{"formula": "tetragonal TiH2", "case": "(001) in-plane biaxial strain of -0.8%", "xc": "PET-OMAD-S (machine-learned potential)", "energy relative to the unstrained cell [meV/atom]": 0.000, "mean in-plane stress, positive in tension [GPa]": 0.074}
{"formula": "Al1 Ga2 In3 N6", "sg": "No. 156", "case": "uniaxial strain ∥ [0001]: +1%, transverse dimensions constant", "xc": "GGA-PBEsol", "energy relative to the unstrained cell [meV/atom]": 1.260, "uniaxial stress, positive in tension [GPa]": 3.225}
{"formula": "Al5 V2", "sg": "No. 127", "case": "(001) in-plane biaxial strain of +0.5%", "xc": "PET-MAD-S 1.6 (machine-learned potential)", "energy relative to the unstrained cell [meV/atom]": 0.679, "mean in-plane stress, positive in tension [GPa]": 1.434}
{"formula": "Ag3 Cu1 I4", "sg": "No. 215", "case": "(110) in-plane biaxial strain of +0.8%", "xc": "HSE03", "remark": "doubtful: it includes the strain energy of another functional's geometry", "energy relative to the unstrained cell [meV/atom]": 0.290}
{"formula": "wurtzite CdS", "case": "(0001) in-plane biaxial strain of -1.5%", "xc": "GGA-PBE", "energy relative to the unstrained cell [meV/atom]": 3.347, "mean in-plane stress, positive in tension [GPa]": -1.392}
{"formula": "Al2 Ca1 O6 Sr1", "sg": "No. 123", "case": "-1.5% strain applied along the [001] axis", "xc": "MACE-MPA-0 (machine-learned potential)", "energy relative to the unstrained cell [meV/atom]": 1.359, "uniaxial stress, positive in tension [GPa]": -2.669}
{"formula": "ScIn3Al2N6", "sg": "P3m1", "case": "+4.5% uniaxial strain along [0001]", "xc": "GGA-PBEsol", "energy relative to the unstrained cell [meV/atom]": 18.15, "uniaxial stress, positive in tension [GPa]": 9.992}
{"formula": "Ge3 Sn1", "sg": "No. 164", "case": "(0001) in-plane biaxial strain of -0.8%", "xc": "RPBE", "energy relative to the unstrained cell [meV/atom]": 1.426, "mean in-plane stress, positive in tension [GPa]": -0.973}
{"formula": "Ge2Bi2Te5", "sg": "Cm", "case": "+2% biaxial strain in the (010) plane", "xc": "GGA-PBE", "energy relative to the unstrained cell [meV/atom]": 3.708, "mean in-plane stress, positive in tension [GPa]": 0.904}
{"formula": "Al1 Ga2 In1 N6 Y2", "sg": "No. 1", "case": "+0.75% strain applied along the [001] axis", "xc": "PET-OMAD-S (machine-learned potential)", "energy relative to the unstrained cell [meV/atom]": 0.343, "uniaxial stress, positive in tension [GPa]": 1.060}
{"formula": "Ir1 Mn6 Pt1", "sg": "No. 187", "case": "(0001) in-plane biaxial strain of +0.5%", "xc": "r²SCAN", "remark": "doubtful: it includes the strain energy of another functional's geometry", "energy relative to the unstrained cell [meV/atom]": 4.145}
{"formula": "MnS", "sg": "Cmc21", "case": "+0.5% uniaxial strain along [001]", "xc": "SevenNet-0 (machine-learned potential)", "remark": "doubtful", "energy relative to the unstrained cell [meV/atom]": 0.070, "uniaxial stress, positive in tension [GPa]": 0.204}
{"formula": "Ca1 Cu3 Zn2", "sg": "No. 65", "case": "+3% strain applied along the [100] axis", "xc": "GGA-PBEsol", "remark": "doubtful", "energy relative to the unstrained cell [meV/atom]": 3.439}
{"formula": "rutile TiO2", "case": "(100) in-plane biaxial strain of +1.2%", "xc": "PET-OMAD-S (machine-learned potential)", "energy relative to the unstrained cell [meV/atom]": 2.698, "mean in-plane stress, positive in tension [GPa]": 3.744}
{"formula": "Mo1 S8 W3", "sg": "No. 187", "case": "-0.5% strain applied along the [1-100] axis", "xc": "CHGNet 0.3.0+D3(BJ) (machine-learned potential)", "energy relative to the unstrained cell [meV/atom]": 0.178, "uniaxial stress, positive in tension [GPa]": -0.675}
{"formula": "WS2", "sg": "P63/mmc", "case": "+3.6% biaxial strain in the (0001) plane", "xc": "DFT-LDA", "energy relative to the unstrained cell [meV/atom]": 39.46, "mean in-plane stress, positive in tension [GPa]": 10.05}